Computed values

crystal	space group	theory	result
K2RhTe3O12	R-3m	r2SCAN meta-GGA	number of electrons in occupied 5p states per Te atom 1.2; Te 5p-band center vs. VBM (occupied states) -6.90 eV; number of electrons in occupied 2p states per O atom 4.9; O 2p-band center vs. VBM (occupied states) -3.66 eV
Ru4Zn3	I4/mmm	r2SCAN meta-GGA	number of electrons in occupied 4d states per Ru atom 7.4; occupied Ru 4d band centre relative to EF -3.05 eV; number of electrons in occupied 3d states per Zn atom 10; occupied Zn 3d band centre relative to EF -7.63 eV
eta-phase W3Co3C	-	r2SCAN meta-GGA	number of electrons in occupied 5d states per W atom 5.0; occupied W 5d band centre relative to EF -3.33 eV; number of electrons in occupied 3d states per Co atom 7.7; occupied Co 3d band centre relative to EF -2.79 eV; number of electrons in occupied 2p states per C atom 3.3; occupied C 2p band centre relative to EF -5.55 eV
ordered BaIn0.5Ga1.5	Cm	r2SCAN meta-GGA	number of electrons in occupied 5p states per Ba atom 5.9; occupied Ba 5p band centre relative to EF -14.12 eV; number of electrons in occupied 5s states per In atom 1.2; occupied In 5s band centre relative to EF -5.69 eV; number of electrons in occupied 5p states per In atom 2.4; occupied In 5p band centre relative to EF -2.53 eV
FeCo5	P4/mmm	r2SCAN meta-GGA	number of electrons in occupied 3d states per Fe atom 6.7; occupied Fe 3d band centre relative to EF -2.81 eV; number of electrons in occupied 3d states per Co atom 7.8; occupied Co 3d band centre relative to EF -2.88 eV
Mo2GaB	P63/mmc	r2SCAN meta-GGA	number of electrons in occupied 2p states per B atom 2.3; occupied B 2p band centre relative to EF -4.03 eV
LaTb3Cr4O12	Pm	r²SCAN+U	number of electrons in occupied 3d states per Cr atom 4.1; Cr 3d-band center vs. VBM (occupied states) -2.31 eV; number of electrons in occupied 2p states per O atom 4.9; O 2p-band center vs. VBM (occupied states) -3.24 eV
V12PtGa3	Pmmm	r2SCAN meta-GGA	number of electrons in occupied 4p states per Ga atom 2.7; occupied Ga 4p band centre relative to EF -2.92 eV
ZrSe3	P21/m	r²SCAN+rVV10	number of electrons in occupied 4d states per Zr atom 2.8; number of electrons in occupied 4p states per Se atom 4.3; Se 4p-band center vs. VBM (occupied states) -2.81 eV
Sr2PtSnO6	P21/c	r2SCAN meta-GGA	number of electrons in occupied 5d states per Pt atom 7.6; Pt 5d-band center vs. VBM (occupied states) -3.74 eV; number of electrons in occupied 5s states per Sn atom 0.6; Sn 5s-band center vs. VBM (occupied states) -7.73 eV; number of electrons in occupied 5p states per Sn atom 0.9; Sn 5p-band center vs. VBM (occupied states) -5.01 eV
ScZr2AlC	P4/mmm	r2SCAN meta-GGA	number of electrons in occupied 3d states per Sc atom 1.8; occupied Sc 3d band centre relative to EF -2.16 eV; number of electrons in occupied 4d states per Zr atom 3.0; occupied Zr 4d band centre relative to EF -2.33 eV; number of electrons in occupied 3p states per Al atom 2.6; occupied Al 3p band centre relative to EF -2.07 eV
PbCdF4	P4/mmm	r2SCAN meta-GGA	number of electrons in occupied 6s states per Pb atom 1.9; Pb 6s-band center vs. VBM (occupied states) -4.33 eV; number of electrons in occupied 6p states per Pb atom 0.7; Pb 6p-band center vs. VBM (occupied states) -3.45 eV; number of electrons in occupied 4d states per Cd atom 10; Cd 4d-band center vs. VBM (occupied states) -6.13 eV
SrAgAu2Ga2	P-3m1	r2SCAN meta-GGA	number of electrons in occupied 4d states per Ag atom 9.8; occupied Ag 4d band centre relative to EF -4.92 eV; number of electrons in occupied 5d states per Au atom 9.6; occupied Au 5d band centre relative to EF -5.01 eV; number of electrons in occupied 4s states per Ga atom 1.5; occupied Ga 4s band centre relative to EF -6.34 eV
C30H8F10N4	P-1	r²SCAN+rVV10	number of electrons in occupied 2p states per C atom 2.4; C 2p-band center vs. VBM (occupied states) -6.14 eV; number of electrons in occupied 1s states per H atom 0.7; H 1s-band center vs. VBM (occupied states) -7.08 eV; number of electrons in occupied 2p states per N atom 3.3; N 2p-band center vs. VBM (occupied states) -5.24 eV
Ca3La2Au4	P21/c	r2SCAN meta-GGA	number of electrons in occupied 5d states per La atom 2.4; occupied La 5d band centre relative to EF -1.99 eV; number of electrons in occupied 4f states per La atom 0.1; occupied La 4f band centre relative to EF -2.10 eV; number of electrons in occupied 5d states per Au atom 9.7; occupied Au 5d band centre relative to EF -4.94 eV
Sc3PdGe3	C2/m	r2SCAN meta-GGA	number of electrons in occupied 4p states per Ge atom 3.2; occupied Ge 4p band centre relative to EF -3.09 eV
ScPd4Ga3	R-3m	r2SCAN meta-GGA	number of electrons in occupied 3d states per Sc atom 1.7; occupied Sc 3d band centre relative to EF -2.96 eV; number of electrons in occupied 4d states per Pd atom 9.3; occupied Pd 4d band centre relative to EF -3.76 eV; number of electrons in occupied 4s states per Ga atom 1.1; occupied Ga 4s band centre relative to EF -7.41 eV
BaCuPdF6	C2	r²SCAN+U	number of electrons in occupied 2p states per F atom 5.7; F 2p-band center vs. VBM (occupied states) -3.57 eV
BaCa5Ag6	Cmmm	r2SCAN meta-GGA	number of electrons in occupied 5p states per Ba atom 6.0; occupied Ba 5p band centre relative to EF -14.04 eV; number of electrons in occupied 4d states per Ag atom 9.9; occupied Ag 4d band centre relative to EF -5.01 eV
Tl2HgNp3O12	C2/m	r2SCAN meta-GGA	number of electrons in occupied 6s states per Tl atom 1.9; Tl 6s-band center vs. VBM (occupied states) -3.18 eV; number of electrons in occupied 6p states per Tl atom 0.4; Tl 6p-band center vs. VBM (occupied states) -2.90 eV; number of electrons in occupied 5d states per Hg atom 9.7; Hg 5d-band center vs. VBM (occupied states) -5.60 eV
K2PbTeO6	R3	r2SCAN meta-GGA	number of electrons in occupied 3p states per K atom 6.0; K 3p-band center vs. VBM (occupied states) -11.19 eV; number of electrons in occupied 6s states per Pb atom 1.0; Pb 6s-band center vs. VBM (occupied states) -6.56 eV; number of electrons in occupied 6p states per Pb atom 0.9; Pb 6p-band center vs. VBM (occupied states) -3.04 eV
BaAg2BiAs	P4/nmm	r²SCAN+rVV10	number of electrons in occupied 5p states per Ba atom 6.0; occupied Ba 5p band centre relative to EF -13.77 eV; number of electrons in occupied 4d states per Ag atom 9.8; occupied Ag 4d band centre relative to EF -4.84 eV; number of electrons in occupied 6s states per Bi atom 1.9; occupied Bi 6s band centre relative to EF -10.99 eV
PbInCrCl6	P312	r²SCAN+U+rVV10	number of electrons in occupied 6s states per Pb atom 2.0; Pb 6s-band center vs. VBM (occupied states) -6.66 eV; number of electrons in occupied 6p states per Pb atom 1.2; number of electrons in occupied 5s states per In atom 1.9; In 5s-band center vs. VBM (occupied states) -1.89 eV; number of electrons in occupied 5p states per In atom 0.7
RhPtSb6	C2/m	r²SCAN+rVV10	number of electrons in occupied 4d states per Rh atom 8.4; occupied Rh 4d band centre relative to EF -3.54 eV; number of electrons in occupied 5d states per Pt atom 9.0; occupied Pt 5d band centre relative to EF -4.72 eV; number of electrons in occupied 5s states per Sb atom 1.7; occupied Sb 5s band centre relative to EF -10.05 eV
Li4BiNiO6	C2	r²SCAN+U	number of electrons in occupied 6s states per Bi atom 1.0; Bi 6s-band center vs. VBM (occupied states) -9.25 eV; number of electrons in occupied 6p states per Bi atom 1.1; Bi 6p-band center vs. VBM (occupied states) -4.70 eV; number of electrons in occupied 3d states per Ni atom 8.1; Ni 3d-band center vs. VBM (occupied states) -3.46 eV
Zr6InBi2	P-62m	r2SCAN meta-GGA	number of electrons in occupied 4d states per Zr atom 3.1; occupied Zr 4d band centre relative to EF -1.51 eV; number of electrons in occupied 5s states per In atom 1.1; occupied In 5s band centre relative to EF -6.23 eV; number of electrons in occupied 5p states per In atom 2.5; occupied In 5p band centre relative to EF -2.06 eV
NbIrIn	P-62m	r2SCAN meta-GGA	number of electrons in occupied 4d states per Nb atom 4.2; occupied Nb 4d band centre relative to EF -2.68 eV; number of electrons in occupied 5d states per Ir atom 7.9; occupied Ir 5d band centre relative to EF -3.31 eV; number of electrons in occupied 5s states per In atom 1.0; occupied In 5s band centre relative to EF -7.19 eV
AuGeTe	P21/c	r²SCAN+rVV10	number of electrons in occupied 5s states per Te atom 1.8; occupied Te 5s band centre relative to EF -11.96 eV; number of electrons in occupied 5p states per Te atom 4.2; occupied Te 5p band centre relative to EF -3.71 eV
C18H20N2O6S2	C2	r²SCAN+rVV10	number of electrons in occupied 2p states per N atom 3.2; N 2p-band center vs. VBM (occupied states) -5.81 eV; number of electrons in occupied 3p states per S atom 4.0; S 3p-band center vs. VBM (occupied states) -2.89 eV
Sr2AgZn	Amm2	r2SCAN meta-GGA	number of electrons in occupied 4d states per Ag atom 9.9; occupied Ag 4d band centre relative to EF -5.09 eV; number of electrons in occupied 3d states per Zn atom 10; occupied Zn 3d band centre relative to EF -7.42 eV
Cd2I3Br	Pmm2	r²SCAN+rVV10	number of electrons in occupied 4d states per Cd atom 10; Cd 4d-band center vs. VBM (occupied states) -7.84 eV; number of electrons in occupied 5p states per I atom 5.5; I 5p-band center vs. VBM (occupied states) -1.49 eV; number of electrons in occupied 4p states per Br atom 5.6; Br 4p-band center vs. VBM (occupied states) -2.11 eV
olivine-type Ca2GeS4	-	r²SCAN+rVV10	number of electrons in occupied 4s states per Ge atom 1.2; Ge 4s-band center vs. VBM (occupied states) -9.49 eV; number of electrons in occupied 4p states per Ge atom 2.2; number of electrons in occupied 3p states per S atom 5.0; S 3p-band center vs. VBM (occupied states) -1.43 eV